Calculated properties

Q: What does RPBE ΔSCF on r2SCAN+rVV10 geometries give for a surface Cu atom (bonded to 9 Cu, and to Sn of the adsorbate; 0.1 Å below the adsorbate-free surface's top heavy atom) beside reacted SnBr4 (split into Br2Sn (on Cu) and 2 × Br (on Cu)) on Cu(111) (clean surface) (1.14 nm⁻² coverage) (remark: its lab check passed, but had no case like this; other products may be lower)?
A: The core-level Cu 2p3/2 binding energy (from the Fermi level, calibrated to one measured line) is 933.02 eV and the core-level Cu 2p3/2 binding-energy shift (relative to the substrate's own line) is 0.21 eV.

Q: What does ωB97M-V/SMD//B3LYP-D4 give for aqueous-phase B–O bond scission by H2O, assisted by H3PO4, in the BF2–OSi(OH)3 cluster model of borosilicate glass (associative attack at 1 molar etchant, with 3 more water molecules included explicitly) (remark: this method missed its lab check; no saddle was found, so a constrained structure stands in for it)?
A: The electronic energy of the first transition state relative to the separated reactants (B-O forms) is -51.5 kJ/mol.

Q: What does DFT (LDA) give for a 5-layer stack of WS2 in AbA BcB CaC AcA CaC stacking (sites labeled bottom to top, uppercase for anions and lowercase for cations) (remark: not checked against measurements)?
A: The spacing between the facing atomic planes of layers 1 and 2 (from the bottom) is 2.936 Å, the spacing between the facing atomic planes of layers 2 and 3 (from the bottom) is 2.940 Å, the spacing between the facing atomic planes of layers 3 and 4 (from the bottom) is 2.952 Å and the spacing between the facing atomic planes of layers 4 and 5 (from the bottom) is 2.949 Å.

Q: What does r2SCAN+rVV10//rev-vdW-DF2 give for N(CH3)2* + H2O* → HN(CH3)2* + OH* on Mo(111) (remark: the same calculation in rev-vdW-DF2 missed its lab check)?
A: The activation barrier from the separately adsorbed reactants is 0.30 eV.

Q: What does DFT-PBEsol give for tetragonal Ta5Ga3 (I4/mcm) (structure optimized with r2SCAN)?
A: The mean Fermi velocity is 3.12 ×10⁵ m/s.

Task: estimate the HSE06 on r2SCAN geometries result for an O atom (bonded to 1 In, 2 Ga and 1 Zn; 3.96 Å from the defect) at interstitial H (charge +1; as a hydroxyl; nearest metals Ga at 2.4 Å, In at 2.6 Å, In at 2.8 Å, Zn at 2.9 Å and Ga at 3.1 Å) in amorphous InGaZnO4 quenched at 270 K/ps (remark: such values missed their lab check; a learned potential made the glass).
Answer: quadrupole coupling C_Q of ¹⁷O -3.12 MHz

Q: What does DFT-PBEsol give for cubic titanium mononitride (TiN) (Fm-3m) (compressed along the [111] axis, cell otherwise free to relax)?
A: The true compressive stress (at 0.8% compressive strain) is 3.56 GPa, the true compressive stress (at 2% compressive strain) is 8.90 GPa, the true compressive stress (at 4% compressive strain) is 17.7 GPa, the true compressive stress (at 6% compressive strain) is 26.2 GPa, the true compressive stress (at 8% compressive strain) is 35.0 GPa and the true compressive stress (at 10% compressive strain) is 44.2 GPa.

Q: What does RPBE//rev-vdW-DF2 give for the reaction SiH3SiHSiH3* → SiH3SiH* + SiH3* on Si-terminated C54-TiSi2(111) (remark: the saddle has no imaginary mode on a rigid slab)?
A: The activation barrier from the adsorbed reactant is 0.55 eV.

Q: What does optB86b-vdW on r2SCAN geometries give for Al migration by the vacancy mechanism in Ru (P63/mmc) (on Ru's site, paired with a vacancy of Ru) (remark: the same calculation in r2SCAN missed its lab check on differences between solutes)?
A: The activation energy of diffusion with equilibrium vacancies is 4.75 eV and the activation energy of diffusion at a fixed vacancy concentration is 1.82 eV.

Q: What does HSE06 on r2SCAN geometries give for an O vacancy (charge +1; the missing O was bonded to 1 In and 2 Zn; nearest metals Zn at 1.9 Å, Zn at 1.9 Å, In at 2.1 Å, Zn at 3.3 Å and Zn at 3.4 Å) in non-crystalline In-Zn oxide of metal composition In:Zn = 1:2 (remark: not checked against measurements; a learned potential made the glass; this form is never the stable one in HSE06)?
A: The standard deviation of the whole ESR pattern from In, Ga and H hyperfine splittings is 75.5 mT, the standard deviation of the whole ESR pattern from In, Ga and H hyperfine splittings (without the nucleus that adds most) is 3.2 mT and the participation ratio of the spin (as a share of a cell of about 160 atoms) is 0.076.

Q: What does ωB97M-V//PBE0-D3(BJ) give for the gas-phase reaction Zr(MeCp)(OtBu)3 → Zr(MeCp)(OH)(OtBu)2 + Me2C=CH2 (remark: not checked against measurements)?
A: The reaction enthalpy at 298 K is 75.7 kJ/mol, the Gibbs energy of reaction at 298 K and 1 bar is 22 kJ/mol, the Gibbs energy of reaction at 500 K and 1 bar is -18 kJ/mol and the Gibbs energy of reaction at 700 K and 1 bar is -58 kJ/mol.

Q: What does transition-state theory on rev-vdW-DF2//r2SCAN+rVV10 give for the reaction O-H* + Ru(EtCp)2 → O-Ru(EtCp)* + EtCpH (Ru(EtCp)2 = bis(ethylcyclopentadienyl)ruthenium) at a full inhibitor layer of pivalic acid (bound by tBuCOOH + OH* → C5H9O2* + H2O; 2.8 per nm²) on amorphous SiO2 with 4.1 OH/nm² (1.45 nm² supercell, gas pressure 10 Pa) (remark: not checked against measurements; one patch of a glass that a learned potential made; the slab has a lower form; with estimated vibrations)?
A: The Arrhenius activation energy of the reaction from the adsorbed state (250 °C) is 3.34 eV, the log10 of the rate constant of the reaction from the adsorbed state in s⁻¹ (250 °C) is -21.1, the log10 of the reverse rate constant in s⁻¹ (250 °C) is 6.3 and the log10 of the reaction probability per collision (250 °C) is -34.9.

Q: What does B2GP-PLYP-D3(BJ)//ωB97X-D3(BJ) give for the gas-phase dissociation [LiF]2 → LiF + LiF (remark: not checked against measurements)?
A: The bond dissociation energy at 0 K is 2.62 eV.

Q: What does optB88-vdW//rev-vdW-DF2 give for Ni(tmeda)(C2H5)Cl adsorbed on Al/Ni-terminated NiAl(110) (tmeda: tetramethylethylenediamine) (remark: the same calculation in rev-vdW-DF2 missed its lab check)?
A: The formation energy (against Ni(s), CH4(g), NH3(g), HCl(g) and H2(g)) is 5.50 eV.

Task: estimate the LC-ωPBE-D3(BJ)/SMD//B3LYP-D4 result for the aqueous-phase peracetic acid oxidation of the Ge-Si bond in a GeH(SiH3)2-SiH3 cluster representing SiGe (+3 explicit H2O, 1 M etchant, 1-step oxidation) (remark: this method missed its lab check; ωB97M-V's barriers for Ge and SiGe are far above those from measured etch rates).
Answer: Gibbs energy barrier at 25 °C (largest rise from the reactants or any minimum reached first) 130.3 kJ/mol and log10 of the Eyring rate per bond in s⁻¹ (25 °C, 1 mol/L of etchant) -10.0

Q: What does r2SCAN+rVV10 give for wurtzite AlN with 33.3% Sc on the cation sublattice, the Sc atoms filling neighboring basal planes in turn (stress-free Al32Sc16N48 supercell, coherent polarization reversal via the layered hexagonal structure) (remark: this method missed its lab check; real films switch at far lower fields)?
A: The intrinsic coercive field from the path's steepest slope (forward) is 16.5 MV/cm and the intrinsic coercive field from the path's steepest slope (backward) is 17.3 MV/cm.

Task: estimate the PBEsol (partly with r2SCAN force constants) + T-matrix and Boltzmann transport result for iron at an interstitial site in cubic boron monoarsenide (F-43m) (neutral defect with 2 unpaired electrons, concentration 1 × 10²⁰ cm⁻³) (remark: the same calculation in r2SCAN missed its lab check; leaves out scattering by the defect's spin or reorientation; from a small supercell, whose images affect the defect strongly).
Answer: lattice thermal conductivity at 200 K 214 W/(m K), lattice thermal conductivity at 400 K 120 W/(m K) and lattice thermal conductivity at 600 K 92.1 W/(m K)

Task: estimate the r2SCAN-D4//ωB97X-D3(BJ) result for the gas-phase reaction HfCp2Cl2 + SiH(NH2)3 → HfHCpCl2 + Si(NH2)3(cyclo[CHCHCHCHCH]) (second reactant: a molecular model of a hydride on nitride; surface modeled: silicon nitride) (remark: not checked against measurements).
Answer: activation enthalpy at 298 K (from separated reactants, singlet path) 152.4 kJ/mol

Q: What does HSE06 on r2SCAN geometries give for an In atom (neighbours O at 2.03, 2.13, 2.13 and 2.22 Å; nearest metal Ga at 2.93 Å; 2.25 Å from the defect) at an O vacancy (charge +1; the missing O was bonded to 2 In and 1 Ga; nearest metals Ga at 1.9 Å, In at 2.2 Å, In at 2.3 Å, Zn at 2.9 Å and In at 3.7 Å) in amorphous 1:2:1 indium-gallium-zinc oxide (remark: a learned potential made the glass; this form is never the stable one in HSE06)?
A: The net s spin on the atom (in its PAW sphere) is 0.018 electrons, the net p spin on the atom (in its PAW sphere) is 0.017 electrons and the net d spin on the atom (in its PAW sphere) is 0.006 electrons.

Q: What does r2SCAN+rVV10 give for Mo(CO)6 adsorbed on a full inhibitor layer of HCOOH (bound by HCOOH + OH* → CHO2* + H2O; 4.5 per nm²) on amorphous Al2O3 with 7.2 OH/nm² (1.11 nm² periodic slab model) (remark: one patch of a glass that a learned potential made; the slab has a lower form)?
A: The shortest distance from the molecule's O to an inhibitor's C is 2.89 Å, the height of the precursor's Mo above the undisturbed layer's top heavy atom is 1.1 Å and the net Bader charge of the adsorbed molecule is -0.02 e.

Q: What does DFT-r2SCAN give for a Zn atom (neighbours O at 1.97, 1.99 and 1.99 Å; H at 1.63 Å; nearest metal Zn at 2.84 Å; 1.63 Å from the defect) at interstitial H (charge -1; as H on metal; nearest metals Zn at 1.6 Å, Zn at 1.7 Å, Ga at 3.1 Å, In at 3.3 Å and In at 3.3 Å) in amorphous 3:1:2 indium-gallium-zinc oxide (remark: not checked against measurements; a learned potential made the glass; usually not the lowest form at this charge; without the cell's charged background, about 0.2 eV higher per unit of positive charge; with the core hole its sign may differ)?
A: The initial-state Zn 1s binding-energy shift (relative to its element's mean in the defect-free film) is 0.14 eV and the initial-state Zn 1s binding-energy shift (relative to the same atom without the defect) is 0.06 eV.

Q: What does RPA+rSE@PBEsol//r2SCAN+rVV10 give for AlCl3 adsorbed on fluorinated anatase TiO2(101), with 5.2 terminal F and 5.2 bridging F per nm² (coverage 0.86 per nm², intact) (remark: not checked against measurements; counts from the monomer, though the vapour can be largely dimers)?
A: The adsorption energy (negative if bound) is -1.02 eV.

Q: What does B2GP-PLYP-D3(BJ)//ωB97X-D3(BJ) give for the reaction SnH3(SiH3)(g) + e⁻ → SnH2(SiH3)⁺(g) + H(g) + 2e⁻ (remark: not checked against measurements)?
A: The thermochemical threshold energy at 0 K is 10.18 eV.

Task: estimate the ωB97M-V//ωB97X-D3(BJ) result for the reactant complex of the gas-phase ligand exchange GaF3 + SiH3N(CH3)2 → Ga(N(CH3)2)F2 + SiH3F (singlet) (remark: not checked against measurements).
Answer: enthalpy at 298 K relative to the separated reactants -159.1 kJ/mol

Task: estimate the rev-vdW-DF2 result for the reaction Sc(acac)* → Sc(CH3C(O)CHC(CH2)O)* + H* on Al/Sc-terminated Al3Sc(111) (acac: acetylacetonate).
Answer: C-H distance in the transition state (breaking bond) 1.49 Å, magnitude of the transition state's imaginary frequency (rigid slab) 941 cm-1, net Bader charge on the adsorbate in the transition state -0.17 e and zero-point correction to the forward barrier -0.17 eV

Q: What does DFT-PBEsol give for orthorhombic zirconium diarsenide (ZrAs2) (Pnma) (geometry optimized at the r²SCAN level, axis convention b < a < c)?
A: The ballistic conductance per area (across the (111) plane) is 0.105 ×10¹⁵ S/m².

Task: estimate the r2SCAN with spin–orbit coupling result for monoclinic Nb2Se (C2/m) (crystal structure from r²SCAN, cell edges b, c, a in order of increasing length).
Answer: mean Fermi velocity 3.00 ×10⁵ m/s

Task: estimate the ωB97M-V//ωB97X-D3(BJ) result for the breakup of the free negative ion AsOBr2⁻ into AsBr2 and O⁻ fragments (remark: not checked against measurements).
Answer: dissociation energy at 0 K 6.02 eV

Q: What does optB88-vdW//r2SCAN+rVV10 give for MoCl5 adsorbed on a full inhibitor layer of 1-hexene (bound by BuCHCH2 → C6H11* + ½ H2; 3.4 per nm²) on bare W(110) slab (1.48 nm² periodic slab model) (remark: not checked against measurements; it binds more strongly between the inhibitors; the adsorbed precursor is ionized, so this holds only at about one per cell)?
A: The molecular adsorption energy (negative if bound) is -2.13 eV.

Q: What does transition-state theory on r2SCAN-D4//PBE0-D3(BJ) give for the gas-phase reaction SnMe3(NEtMe) → SnMe3(NHMe) + C2H4 (remark: not checked against measurements)?
A: The log10 of the high-pressure rate constant in s⁻¹ (200 °C) is -13.0, the log10 of the high-pressure rate constant in s⁻¹ (300 °C) is -8.4 and the log10 of the high-pressure rate constant in s⁻¹ (400 °C) is -5.1.

Q: What does PBE0-D3(BJ)//ωB97X-D3(BJ) give for the gas-phase dissociation CFClBr → CFBr + Cl (remark: not checked against measurements)?
A: The bond dissociation energy at 0 K is 2.84 eV.

Q: What does ωB97M-V//ωB97X-D3(BJ) give for the gas-phase dissociation MoH2F3 → MoHF3 + H (remark: not checked against measurements)?
A: The bond dissociation energy at 0 K is 1.72 eV.